{"compound": "orthorhombic B₄NbTa₂Ti", "space_group": "Pmm2", "method": "DFT (PBEsol)", "resistivity at 300 K [μΩ cm]": 12}